InGaZnO4 (R3m) with Hf on 25% of the Zn sites (3.1×10²¹ cm⁻³), crystal with Ga and Zn in separate layers, periodic array of neutral dopants, at the undoped r2SCAN lattice, no spin-orbit coupling
functional: HSE06 on r²SCAN geometries
remark: not checked against measurements
free-electron density normalized to the dopant density (n/N_dop): 2
calculated Eg (undoped host): 2.996 eV

heavily doped InGaZnO₄ (R3m) in which 3.1×10²¹ lutetium atoms per cm³ replace 25% of the zinc atoms, periodically doped crystal, Ga and Zn segregated by layer, neutral dopants, cell held at the pristine r2SCAN size and shape, no spin-orbit interaction
functional: r2SCAN
remark: not checked against measurements
free-electron density normalized to the dopant density (n/N_dop): 1

GaN (P63mc) with S on 1.39% of the N sites (6.1×10²⁰ cm⁻³), periodic array of neutral dopants, at the undoped r2SCAN lattice, no spin-orbit coupling
functional: TASK on r²SCAN geometries
remark: not checked against measurements
free-electron density normalized to the dopant density (n/N_dop): 1

heavily tellurium-doped germanium (Fd-3m, 3.12% of sites substituted, 1.4×10²¹ cm⁻³), periodic neutral impurities, r2SCAN lattice of the undoped host, spin-orbit coupling neglected, conduction band minimum taken at the L point
functional: r2SCAN
remark: not checked against measurements
free-electron density normalized to the dopant density (n/N_dop): 2

P-4m2 phase of Si₃Ge with bismuth substituted for 2.08% of its germanium atoms (2.5×10²⁰ dopants per cm³), periodically doped ordered alloy, neutral impurities, r2SCAN cell parameters from before doping, excluding SOC
functional: LAK on r²SCAN geometries
remark: not checked against measurements
free-electron density normalized to the dopant density (n/N_dop): 1

Hf-substituted β-Ga₂O₃ (C2/m, Hf on Ga sites, Hf/(Hf+Ga) = 4.17 at.%, 1.6×10²¹ cm⁻³), ordered neutral dopants, site CN = 6 (O neighbors), undoped-host lattice (r2SCAN), site sym. m, w/o SOC
functional: HSE06 on r²SCAN geometries
remark: not checked against measurements
free-electron density normalized to the dopant density (n/N_dop): 1
calculated Eg (undoped host): 4.149 eV

InGaZnO₄:Ta (R3m) at a doping concentration of 7.7×10²⁰ cm⁻³ (6.25% of In replaced), periodically doped crystal, Ga and Zn segregated by layer, neutral dopants, cell held at the pristine r2SCAN size and shape, no spin-orbit interaction
functional: LAK on r²SCAN geometries
remark: not checked against measurements
free-electron density normalized to the dopant density (n/N_dop): 2

InAs (F-43m) with Si on 3.12% of the In sites (5.6×10²⁰ cm⁻³), periodic array of neutral dopants, at the undoped r2SCAN+rVV10 lattice, no spin-orbit coupling
functional: HSE06 on r²SCAN geometries
remark: not checked against measurements
free-electron density normalized to the dopant density (n/N_dop): 1
calculated Eg (undoped host): 0.381 eV

sulfur-doped GaAs (F-43m) with a dopant concentration of 3.4×10²⁰ atoms/cm³ (1.56% of the arsenic replaced), without spin-orbit coupling, periodic arrangement of neutral dopant atoms, undoped bulk r2SCAN cell dimensions
functional: LAK on r²SCAN geometries
remark: not checked against measurements
free-electron density normalized to the dopant density (n/N_dop): 1

phosphorus-doped SiGe (F-43m) with a dopant concentration of 8.7×10²⁰ atoms/cm³ (3.7% of the germanium replaced), periodically doped ordered alloy, neutral impurities, r2SCAN cell parameters from before doping, excluding SOC
functional: HSE06 on r²SCAN geometries
remark: not checked against measurements
free-electron density normalized to the dopant density (n/N_dop): 1
calculated Eg (undoped host): 1.100 eV

3C-SiC:Te (F-43m, 0.926% of C sites, [Te] = 4.5×10²⁰ cm⁻³), without spin-orbit coupling, periodic arrangement of neutral dopant atoms, undoped bulk r2SCAN cell dimensions
functional: TASK on r²SCAN geometries
remark: not checked against measurements
free-electron density normalized to the dopant density (n/N_dop): 2

β-Ga2O3 (C2/m) with Nb on 4.17% of the Ga sites (1.6×10²¹ cm⁻³), periodic array of neutral dopants, site beside 6 O, at the undoped r2SCAN lattice, site symmetry m, no spin-orbit coupling
functional: HSE06 on r²SCAN geometries
remark: not checked against measurements; one dopant per cell can't show mixed charge states; dopant states pin the Fermi level, so the carrier count is an estimate
free-electron density normalized to the dopant density (n/N_dop): 0.04

H-substituted β-Ga₂O₃ (C2/m, H on O sites, H/(H+O) = 2.78 at.%, 1.6×10²¹ cm⁻³), uncharged dopants in a regular array, each next to 3 gallium atoms (1 in tetrahedral positions), r2SCAN lattice as before doping, mirror-only site symmetry, SOC ignored
functional: HSE06 on r²SCAN geometries
remark: not checked against measurements; another form is close in energy, and other methods may prefer it
free-electron density normalized to the dopant density (n/N_dop): 1